{"formula": "low-cristobalite SiO₂(101) carrying 4.9 single silanol (≡Si–OH) sites per nm²", "case": "etch step (*O)3Si(CH3) + H2O(g) → (*O)2Si(CH3)(OH) + *OH (H2O breaking the Si-O back bond), 1.63 nm² slab model", "xc": "HSE06-D3(BJ)//r2SCAN+rVV10", "remark": "not checked against measurements", "ΔE_ads prior to reaction (< 0 when bound) [eV]": -0.57, "product energy minus the sum of the isolated reactant energies [eV]": 0.01, "ΔE_rxn (separated reactants → product, best site found) [eV]": -0.07}
{"formula": "otherwise H-covered Si(001)-2×1, with one Ge atom just under the site", "case": "reaction SiH2Cl2(g) → SiH2Cl* + Cl* (dissociative adsorption) at the two atoms of one dimer (bare Si and bare Si), 2.36 nm² cell", "xc": "ωB97M-V//r2SCAN+rVV10", "remark": "not checked against measurements", "adsorption energy of the reactant before it reacts (negative values mean binding) [eV]": -0.54, "reaction energy with the separated reactants as the zero of energy, to the product [eV]": -2.51}
{"formula": "pristine IrO₂(110) surface", "case": "etch step CF4(g) → CF3 (on 1 Ir and 1 O) + F (on 1 Ir) (CF4 breaking its C-F bond), A = 1.20 nm² per surface cell", "xc": "RPBE//r2SCAN+rVV10", "remark": "not checked against measurements", "ΔE_ads before reaction (negative if bound) [eV]": 0.33}
{"formula": "β-Si₃N₄(0001) with surface group densities of 6.0 nm⁻² for NH₂ and 6.0 nm⁻² for NH", "case": "etch step (*N)2(*NH)SiF + NH3(g) → (*N)2SiF(NH2)···*NH2 (NH3 adding across the Si-N back bond (to *NH)), 1.50 nm² slab model", "xc": "HSE06-D3(BJ)//r2SCAN+rVV10 with a CCSD(T) cluster correction", "remark": "not checked against measurements", "ΔE_ads prior to reaction (< 0 when bound) [eV]": -0.32, "product energy minus the sum of the isolated reactant energies [eV]": 1.39}
{"formula": "H-terminated 4H-SiC(000-1) with bilayer steps", "case": "reaction SiH3(g) + H* → SiH4(g) (abstraction by a radical) at a surface Si atom at a step's edge, lateral cell area of 2.62 nm²", "xc": "r2SCAN+rVV10", "remark": "not checked against measurements", "adsorption energy of the reactant before it reacts (negative values mean binding) [eV]": -0.21, "reaction energy with both reactants and products at infinite separation [eV]": -0.10, "pre-desorption reaction energy, from separated reactants to adsorbed products [eV]": -0.28, "energy required to desorb the gaseous product [eV]": 0.19}
{"formula": "OH-terminated α-Al₂O₃(0001) with a bridging-OH coverage of 15.3 per nm²", "case": "reaction O-H* + AlMe2Cl → O-AlMeCl* + CH4 (first ligand exchange), lateral cell area of 1.37 nm²", "xc": "HSE06-D3(BJ)//r2SCAN+rVV10", "remark": "not checked against measurements", "adsorption energy of the reactant before it reacts (negative values mean binding) [eV]": -2.13, "reaction energy with both reactants and products at infinite separation [eV]": -2.73, "E(separated products, best site found) − E(separated reactants) [eV]": -3.14, "pre-desorption reaction energy, from separated reactants to adsorbed products [eV]": -2.96, "energy required to desorb the gaseous product [eV]": 0.23}
{"formula": "(2×1) phase of Cl-covered Si(001)", "case": "reaction Ge2H6(g) + Cl* → GeH3* + GeH3Cl(g) (exchange with a surface group; the two bonds swap partners) at a surface Si atom, lateral cell area of 2.36 nm²", "xc": "r2SCAN+rVV10", "remark": "not checked against measurements", "adsorption energy of the reactant before it reacts (negative values mean binding) [eV]": -0.22, "E(separated products, best site found) − E(separated reactants) [eV]": 0.10}
{"formula": "hydroxylated bixbyite In2O3(111), with 3.4 bridging OH per nm²", "case": "reaction O-H* + In(NMe2)3 → O-In(NMe2)2* + HNMe2 (first ligand exchange), 1.78 nm² cell", "xc": "rev-vdW-DF2//r2SCAN+rVV10", "remark": "not checked against measurements", "adsorption energy of the reactant before it reacts (negative values mean binding) [eV]": -2.63, "E(separated products, best site found) − E(separated reactants) [eV]": -1.91}
{"formula": "H-covered Ge(001)-2×1", "case": "reaction BCl3(g) + H* → BCl2* + HCl(g) (exchange with a surface group; the two bonds swap partners) at a surface Ge atom, 2.56 nm² cell", "xc": "r2SCAN+rVV10", "remark": "not checked against measurements", "adsorption energy of the reactant before it reacts (negative values mean binding) [eV]": -0.30, "reaction energy with both reactants and products at infinite separation [eV]": 0.51, "pre-desorption reaction energy, from separated reactants to adsorbed products [eV]": 0.31, "energy required to desorb the gaseous product [eV]": 0.21}
{"formula": "pristine MgO(100) surface", "case": "reaction Hf(NMe2)4 → Hf(NMe2)3* + NMe2* (dissociative adsorption), lateral cell area of 1.41 nm²", "xc": "HSE06-D3(BJ)//r2SCAN+rVV10", "remark": "not checked against measurements", "adsorption energy of the reactant before it reacts (negative values mean binding) [eV]": -2.35}
{"formula": "clean Co(0001) slab", "case": "etch step CHF3(g) → CHF2 (on 2 Co) + F (on 3 Co) (CHF3 breaking its C-F bond), A = 0.84 nm² per surface cell", "xc": "r2SCAN+rVV10", "remark": "not checked against measurements", "ΔE_ads before reaction (negative if bound) [eV]": -0.24, "reaction energy with the separated reactants as the zero of energy [eV]": -0.74}
{"formula": "(010) surface of fluorinated β-Ga₂O₃, 11.6 F atoms/nm²", "case": "ligand transfer F* + SnCl4 → Cl* + SnFCl3, which hands Cl to a top Ga atom (originally bonded to 3 F and 2 O), A = 1.37 nm² per surface cell", "xc": "r2SCAN+rVV10", "remark": "not checked against measurements; the surface is metastable, as it has a lower form", "ΔE_ads before reaction (negative if bound) [eV]": -1.45, "energy of the separated products relative to the separated reactants [eV]": -0.06, "energy of the adsorbed product state with respect to the separated reactants [eV]": -1.59, "E_des(product) [eV]": 1.53}